Calculated properties

* β-CsPbBr3: r2SCAN meta-GGA me* 0.25 m_0
* Au2CdSiSeTe3 (P1): EV93 me* 0.35 m_0
* C14H14N4O4 (P-1, triclinic), +3% biaxial strain in the (100) plane: r2SCAN meta-GGA (remark: doubtful) me* 5.79 m_0
* Sr3Zn3SeTeS4 (C2, monoclinic): BEEF-vdW me* 0.19 m_0
* iron silicide FeSi2 (Cmce, orthorhombic), -3% biaxial strain in the (010) plane, other dimensions held: mTASK me* 3.87 m_0
* scheelite-type YVO4: DFT (PBEsol) (remark: doubtful) me* 2.96 m_0
* SnPbMg2Se2Te2 (P3m1, trigonal), -3% biaxial strain in the (0001) plane: DFT (PBEsol) me* 0.38 m_0
* BaMg2Si2O7 (C2/c, monoclinic), -2% uniaxial strain along [100]: HSE06 hybrid DFT me* 0.42 m_0
* cesium indium chloride Cs2InCl5 (P4/mmm, tetragonal), +1% uniaxial strain along [100], other dimensions held: DFT (PBEsol) me* 0.63 m_0
* hexagonal ZnIn2S4 (P-3m1): r²SCAN+D3(BJ) me* 0.23 m_0
* SrCaSb4O8 (Cm, monoclinic): r²SCAN+D3(BJ) (remark: doubtful) me* 0.92 m_0
* layered perovskite Sr2Nb2O7 (Cmc2_1, orthorhombic): r2SCAN meta-GGA me* 1.07 m_0